[DFT-LDA] AgCuSn in I4/mmm, #139, +1.2% [110] uniaxial strain: calculated VBM–CBM gap = 0.0 eV
[r²SCAN+D3(BJ)] GaTe, 2D sheet: calculated minimum direct band gap = 2.383 eV